TiSnPtS6 (space group No. 8), freestanding sheet, 1-layer-thick film by r2SCAN+rVV10 → electron affinity 5.35 eV